Calculated properties

PtS2 (platinum disulphide), neutral vacant S site in a sheet, simulation box of 36 atoms; HSE12 (remark: doubtful); ionization energy: 6.41 eV